At the r2SCAN level, Ba2SrZn3O6 (space group C2) shows a formation enthalpy of -2.27 eV atom⁻¹.
At the TM level, ordered TiTa0.5Nb0.5Ge2As2 (space group I4mm) shows a density of states N(E) averaged over approximately EF ± 0.4 eV of 0.287 states/eV per atom and an excess enthalpy over a mechanical mixture of P4mm TiNbGe2As2 and P4mm TiTaGe2As2 of -0.338 meV per atom.